Formula	Symmetry	Functional	Elastic constant C44 [GPa]	Poisson's ratio (Hill average)	Longitudinal speed of sound in a polycrystal [km/s]	Transverse speed of sound in a polycrystal [km/s]	Elastic Debye temperature [K]
MnPt₇	I4/mmm, tetragonal	PET-OMat-S (machine-learned potential)	79.33	0.360	3.773	1.764	237.7